First-principles data

HSE predicts that aluminum substituting for platinum in YPtCuGa₂ (P4/nmm) (1 in every 6 substituted) has a DOS near EF (about ±0.4 eV) of 0.386 states/eV per atom.
LDA predicts that a neutral silicon monovacancy (next to 1 Ge, 3 Hf, 4 Si and 2 Ti) in Hf₂Ti₂GeSi₇ (C2) (24 atoms per supercell) has a DOS near EF (about ±0.4 eV) of 0.480 states/eV per atom.
BEEF-vdW gives Ca₄Ag₃Bi₈ (P4̄m2) a DOS near EF (about ±0.4 eV) of 0.576 states/eV per atom.
GGA-PBEsol gives CrRh₂Ni₅ (Pbam) a DOS near EF (about ±0.4 eV) of 1.492 states/eV per atom.
LDA predicts that ScTiSnN (P6₃mc) has a DOS near EF (about ±0.4 eV) of 0.520 states/eV per atom.
HSE predicts that a neutral scandium-on-zinc antisite defect in Sc₂RhZn (Fm3̄m) (32 atoms per supercell) has a DOS near EF (about ±0.4 eV) of 0.499 states/eV per atom.
MS1 gives magnesium substituting for titanium in HfGa2-type TiAl₂ (doped with 12.5% magnesium) a DOS near EF (about ±0.4 eV) of 0.415 states/eV per atom.
BLYP gives Fe₅Sn₇ (I4mm) a DOS near EF (about ±0.4 eV) of 0.802 states/eV per atom, a spin polarisation in the vicinity of the Fermi level of -29.10 % and a largest local magnetic moment (spin contribution) of 2.068 μB.
WC gives Ti10PdPt (C2/m) a DOS near EF (about ±0.4 eV) of 1.398 states/eV per atom.
rMS-RPBEl predicts that niobium monosulfide (NbS) (P3̄m1) has a DOS near EF (about ±0.4 eV) of 0.610 states/eV per atom.
r²SCAN predicts that Cu8GaAl2 (P-1) has a DOS near EF (about ±0.4 eV) of 0.266 states/eV per atom.
GGA-PBEsol gives Se substituting for Bi in CsNa2Bi (P-3m1) (1 in 8) a DOS near EF (about ±0.4 eV) of 0.183 states/eV per atom.